First-principles data

| compound | system | method | remark | Ea for desorption of the gaseous product (Arrhenius, 250 °C) [eV] | lg(k_des/s⁻¹) for gaseous product desorption, T = 250 °C |
|---|---|---|---|---|---|
| native cobalt oxide, modelled as wurtzite CoO(0001) with 5.7 bridging OH/nm² | reaction Ru(PhEt)(Et-chd) → Ru(PhEt)* + Et-chd (Ru(PhEt)(Et-chd) = (1-ethyl-1,4-cyclohexadiene)(ethylbenzene)ruthenium), surface cell area 1.40 nm², p = 10 Pa | transition-state theory on HSE06-D3(BJ)//r2SCAN+rVV10 | not checked against measurements | 0.70 | 10.0 |